MgMnAu2 [P4/mmm, no. 123], vanadium-for-manganese substitution, 1 out of 8 | DFT-PBEsol (remark: doubtful) | substitution energy E_sub: 0.54 eV
InGa5Sb6 [P-4m2, no. 115], mercury-for-gallium substitution (HgGa) (site 3 of 3), 1 out of 10 | MS0 (remark: doubtful: it includes the strain energy of another functional's geometry) | substitution energy E_sub: 0.51 eV
CaZn2Ga3 [P6/mmm, no. 191], nickel-for-zinc substitution (NiZn), 1 out of 12 | MACE-MPA-0 (machine-learned potential) | substitution energy E_sub: -0.61 eV
Ca2Cu3InGa4 [P-4m2], Ge substituting for In, 1 in 4 | DFT-PBEsol | substitution energy E_sub: -0.25 eV
Fe3Si [Fm-3m], Al substituting for Fe (next to 8 Fe), 1 in 24 | DFT-r2SCAN | substitution energy E_sub: 0.66 eV
ordered Ta0.375Nb0.625P [P1, no. 1], silicon-for-phosphorus substitution (SiP) (site 1 of 5), 1 out of 16 | DFT-HSE06 (remark: doubtful: it includes the strain energy of another functional's geometry) | substitution energy E_sub: 1.81 eV
Li2Tl [Cmcm], Cd substituting for Tl, 1 in 12 | r2SCAN+SOC | substitution energy E_sub: 0.28 eV
antiperovskite Y3SnC, indium-for-tin substitution (InSn), 1 out of 8 | DFT-PBEsol | substitution energy E_sub: 0.52 eV
hafnium trisulfide [P21/m, no. 11], gallium-for-sulfur substitution (GaS) (site 2 of 3), 1 out of 24 | PET-MAD-S 1.6+D3(BJ) (machine-learned potential) | substitution energy E_sub: 1.10 eV
CuCNS [P63mc], Bi substituting for S, 1 in 8 | DFT-PBEsol | substitution energy E_sub: 2.28 eV
Au2Ag7Sn3 [Amm2, no. 38], gallium-for-tin substitution (GaSn) (next to 6 Ag and 6 Sn), 1 out of 9 | DFT-HSE06 (remark: doubtful) | substitution energy E_sub: -0.41 eV
perovskite strontium ferrate(IV), magnesium-for-strontium substitution (MgSr), 1 out of 7 | DFT-PBEsol | substitution energy E_sub: 2.70 eV
α-cristobalite silica [P41212, no. 92], zinc-for-silicon substitution (ZnSi), 1 out of 8 | DFT-HSE06 | substitution energy E_sub: 10.29 eV
Ba3CaFe2O9 [P-3m1, no. 164], aluminum-for-iron substitution (AlFe), 1 out of 4 | DFT-r2SCAN (remark: doubtful) | substitution energy E_sub: -1.71 eV
AgZn2GaO4 [I-42m, no. 121], cobalt-for-silver substitution (CoAg), 1 out of 4 | DFT-HSE06 (remark: doubtful: it includes the strain energy of another functional's geometry) | substitution energy E_sub: -1.33 eV
Al6C3N2 [R-3m, no. 166], platinum-for-aluminum substitution (PtAl) (next to 1 C and 3 N), 1 out of 24 | DFT-r2SCAN | substitution energy E_sub: 5.83 eV
Ba2Au [I4/mmm], La substituting for Ba, 1 in 18 | DFT-r2SCAN | substitution energy E_sub: 0.24 eV
PtAu3 [Pmm2, no. 25], nickel-for-gold substitution (NiAu) (site 1 of 3), 1 out of 24 | optPBE-vdW | substitution energy E_sub: 0.26 eV
MoSi2-type Au2Al [I4/mmm, no. 139], arsenic-for-aluminum substitution (AsAl), 1 out of 9 | DFT-r2SCAN | substitution energy E_sub: 1.95 eV
chalcopyrite CuInSe2 [I-42d], Sb substituting for Se, 1 in 16 | DFT-HSE06 (remark: doubtful: it includes the strain energy of another functional's geometry) | substitution energy E_sub: 1.89 eV
hexagonal pentatitanium trisilicide, iron-for-titanium substitution (FeTi) (15-fold site), 1 out of 20 | DFT-r2SCAN (remark: doubtful) | substitution energy E_sub: 1.69 eV
MgCd7SSe7 [P3m1, no. 156], zinc-for-cadmium substitution (ZnCd) (site 6 of 7), 1 out of 21 | DFT-HSE06 (remark: doubtful: it includes the strain energy of another functional's geometry) | substitution energy E_sub: -0.17 eV
ordered Mg0.375Zn0.625S [P3m1, no. 156], arsenic-for-sulfur substitution (AsS) (site 5 of 8), 1 out of 24 | mBEEF (remark: doubtful: it includes the strain energy of another functional's geometry) | substitution energy E_sub: 3.81 eV
lithium niobate-type zinc metagermanate, gallium-for-zinc substitution (GaZn), 1 out of 8 | r2SCAN+D3(BJ)-ATM | substitution energy E_sub: 0.77 eV